[r2SCAN meta-GGA] Ga6P5As (R3), Pb substituting for Ga (site 3 of 4), 1 in 12 (remark: doubtful): net spin magnetic moment per cell = 0.250 μB, maximum atom-resolved spin moment = 0.026 μB
[DFT (PBEsol)] (11-20) trigonal SrMg2Bi2 surface (No. 164), 7.2 Å thick: surface energy per unit area = 0.61 J/m^2
[DFT (PBEsol)] (001) rutile TiO2 surface, 7.4 Å thick: calculated direct gap E_g,dir = 1.630 eV; vs experimental value: bulk TiO2 (rutile, P42/mnm): smallest direct gap 3.2 eV
[MACE-MPA-0 (machine-learned potential)] Y2TaNbO8 (P2): B_0 = 138 GPa
[DFT (PBE)] (001) tetragonal LiAlO2 surface (No. 92), 11.0 Å thick (remark: doubtful: it includes the strain energy of another functional's geometry): surface energy per unit area = 1.59 J/m^2
[DFT (PBEsol)] monoclinic FeNi3B4 (No. 6): Fe–neighbour distance averaged over the 7 closest atoms = 2.101 angstrom, Ni–neighbour distance averaged over the 7 closest atoms = 2.134 angstrom
[r2SCAN+rVV10] (100) tetragonal GaBP2 surface (No. 115), 8.8 Å thick: ionization energy = 4.89 eV
[DFT-LDA] TeSe (P2), Sb substituting for Te (next to 2 Se), 8.33% Sb: calculated E_LUMO − E_HOMO = 0.000 eV
[DFT (PBEsol)] (110) orthorhombic Ga2Al2PN3 surface (No. 42), 11.9 Å thick: calculated direct gap E_g,dir = 1.028 eV
[DFT (PBE)] Sc2BC2, slab model of the (110) surface, roughly 9 Å in thickness, outermost Sc sites occupied by Be: mean nearest-neighbour distance = 1.687 angstrom, geometric thickness (center to center of the outermost atoms) = 6.948 angstrom, distance from a substituted site to the nearest host atom in the film = 1.748 angstrom
[r2SCAN meta-GGA] trigonal NbMoCSi (No. 156), B_C, x_B = 25% (remark: doubtful: the average over energy may be far from the value at the Fermi level itself, and can even change the other way): density of states within about 0.4 eV of the Fermi energy = 0.588 states/eV per atom
[SCAN] (11-20) hexagonal LiGaGe surface (No. 186), 6.3 Å thick (remark: doubtful): density of states within about 0.2 eV of the Fermi energy = 0.206 states/eV per atom
[DFT (PBEsol)] monoclinic AgCu4Al5 (No. 8): cell volume per atom = 14.3 Å3/atom
[revPBE] (110) tetragonal BaSrO2 surface (No. 123), 10.7 Å thick: ionization energy = 2.30 eV
[rSCAN] Ge (Ia-3): density of states within about 0.2 eV of the Fermi energy = 0.154 states/eV per atom
[MACE-MPA-0 (machine-learned potential)] orthorhombic TiGeO4 (No. 65): B_0 = 189 GPa
[MACE-MPA-0+D3(BJ) (machine-learned potential)] Hg5S4Se (I-4m2): cell volume per atom = 26.8 Å3/atom
[DFT-LDA] (100) orthorhombic MgAl2 surface (No. 63), 4.2 Å thick (remark: doubtful): density of states within about 0.2 eV of the Fermi energy = 0.401 states/eV per atom
[DFT (PBEsol)] monoclinic Cd5HgS6 (No. 8), neutral V_Cd (site 3 of 5), supercell size: 24 atoms, reference: pure elements: E_f = 3.83 eV
[r2SCAN meta-GGA] Pb6SeS5 (C2/m), (010) surface, 12.8 Å film: electron affinity χ = 3.35 eV
[LAK] (001) NaCl-type LiI surface, 5.9 Å thick: ionization energy = 6.40 eV; vs experimental value: LiI (Fm-3m): ionisation energy 7.3 eV (photoemission threshold)
[PBE+D3(BJ)] monoclinic MoReS4 (No. 12): cell volume per atom = 17.0 Å3/atom
[PET-OMat-S (machine-learned potential)] cubic CdAgZn2 (No. 225): cell volume per atom = 17.2 Å3/atom
[HSE06@PBE] (100) tetragonal PbZnPF surface (No. 129), 5.9 Å thick: ionization energy = 5.24 eV
[revPBE+D3(BJ)] GaSe, neutral V_Se in a sheet, cell size N_atoms = 36: calculated largest eigenvalue gap in the neighborhood of the Fermi level = 0.978 eV, calculated E_LUMO − E_HOMO = 0.978 eV
[DFT (PBEsol)] (10-10) hexagonal AgCl surface (No. 186), 7.3 Å thick: electron affinity χ = 4.75 eV; vs experimental value: AgCl (Fm-3m): electron affinity 3 eV
[DFT (PBEsol)] orthorhombic InTaO4 (No. 36): calculated energy gap = 2.32 eV
[PET-OMat-S+D3(BJ) (machine-learned potential)] tetragonal HfZr3Si4S4 (No. 107): cell volume per atom = 16.4 Å3/atom
[r2SCAN+D3(BJ)] trigonal HfSeS (No. 164), As_Se (site 1 of 2), substitution level 1/16 (remark: doubtful: the moment doesn't fit the electron count, so bands are partly filled on this k-mesh): calculated E_LUMO − E_HOMO = 0.000 eV
[rSCAN] hexagonal LaAuGe (No. 186), Al_Ge, x_Al = 25%: density of states within about 0.4 eV of the Fermi energy = 0.434 states/eV per atom
[DFT (PBE)] rhombohedral Ti2CN (No. 166), O_N, x_O = 25%: density of states within about 0.4 eV of the Fermi energy = 0.344 states/eV per atom
[r2SCAN meta-GGA] (001) CaC2-type BaO2 surface, 10.3 Å thick: ionization energy = 4.59 eV